According to r²SCAN on r²SCAN+rVV10 geometries, an F atom (in F4W; bonded to W, and to W of the surface; F-W 1.98 Å, F-surface W 2.27 Å; one of 2 alike) of the adsorbed product of the step WF5* → WF4* + F* (earlier: WF6 dissociates at its bond to F) on clean (110) surface of tungsten (coverage 0.88 per nm²) (remark: the product may have lower forms) has a Bader charge on F in the ground state of -0.70 e, a Bader charge of F with the core hole (hole charge included) of -0.04 e and a Bader electrons gained by the adsorbate upon core-hole creation (overestimates the charge transfer) of 0.69.
According to DFT (r2SCAN), the Zn interstitial at the a-SiO2/a-InGaZnO4 interface, structural model 2 (0.7 Å into the amorphous SiO2 from interface 1, bonded to 4 O at charge +2, bonded to 4 O at charge 0) (remark: one site in one model; includes a wider rearrangement of the stack; the same calculation in HSE06 missed its lab check) has a U_eff = E(q+1) + E(q−1) − 2E(q) at q = +1 of -1.37 eV.
At the PBEsol on HSE06 geometries level, lithium at the gallium position next to beryllium at the gallium position in beta-Ga2O3 in C2/m, #12 (charge 0, spin 1/2, on the Ga site with 4 O at a mean 1.84 Å and the Ga site with 4 O at a mean 1.84 Å, about C1 symmetry, nucleus: Ga with 6 O at 1.94 to 2.08 Å, 1.96 Å from the atom with the most spin) shows an e²qQ/h for ⁶⁹Ga of 11.8 MHz and a net spin within the atom's Voronoi cell of -0.003 electrons.
According to r²SCAN+rVV10, monoclinic (P21/c) Hf0.5Zr0.5O2 with Ga on 3.12% of the cation sites, Sc on 3.12% of the cation sites and compensating vacancies on 1.56% of the O sites (stress-free, one quasi-random Hf15Zr15GaScO63 cell) has a Q_Bader(Sc), mean of 2.13 e.
According to PBE0-D3(BJ) on r²SCAN+rVV10 geometries, the reaction Ca-O + HF → Ca-F + H-O of one molecule with one Ca-O bond in amorphous phase of CaMgSi2O6 (at one 2.45 Å bond picked for a low product, with the attacked Ca bonded to 5 O, and the leaving O to 1 Si, 1 Mg and 1 Ca at angles of 98° and 137° to the bond) (remark: a learned potential made the glass) has a computed zone-center band gap of the bare supercell before adding the molecule of 6.69 eV.
According to RPBE//rev-vdW-DF2, the reaction Co(acac)2* → Co(acac)* + acac* on Co/Si-terminated CoSi2(110) (acac: acetylacetonate) has an energy barrier for the surface reaction from the adsorbed initial state of 0.23 eV and a transition-state level on the energy profile, with the gas-phase reactant as zero of 0.05 eV.
At the TASK level, a V_O–N complex near the a-Al2O3/β-Ga2O3(-201) interface (0.7 Å into the amorphous Al2O3 from interface 2) (remark: one site in one model; shallow levels aren't counted; includes a wider rearrangement of the stack; a more oxidized form may be more stable) shows a stable defect charge with Fermi energy at the valence band top of β-Ga2O3 of 5 e and a lowest-formation-energy charge state, E_F at CBM of β-Ga2O3 of -1 e.
At the rev-vdW-DF2 level, a bilayer of SnSSe (S-Sn-Se from the bottom) sliding from AbC AcB to AbC BaC stacking (sites lettered from the bottom, anions in capitals) (remark: not checked against measurements) shows an a (fixed at the monolayer value) of 3.758 Å, a Δ(V_vac,top − V_vac,bottom) of -71.8 mV and a 2D ferroelectric polarization (half the magnitude of the out-of-plane dipole change per area on switching) of 0.318 pC/m.